Crystal & Case & Functional & Remark & Result \\
\hline
gaseous Cu(acac)2⁺ & triplet, cation of: bis(acetylacetonato)copper & ωB97X-D3(BJ) & a ground state's spin is unsure & vibrational zero-point energy 6.142 eV \\
pristine Cu(111) & reaction HfCl4 → HfCl3* + Cl* at a full inhibitor layer of iodoethane (bound by EtI → C2H5* + I*; 2.7 per nm²), less one molecule per cell,, A = 1.48 nm², P = 10 Pa & transition-state theory on rev-vdW-DF2//r²SCAN+rVV10 & not checked against measurements; with estimated vibrations & Arrhenius activation energy for reaction from the adsorbed state (250 °C) 0.29 eV; lg(k/s⁻¹) for the reaction starting from the adsorbed state, 250 °C 10.3; base-10 logarithm of the reverse rate coefficient in s⁻¹ at 250 °C 11.6; log10(r$_{fwd}$ / s⁻¹) per site at 250 °C, reverse reaction neglected 4.1 \\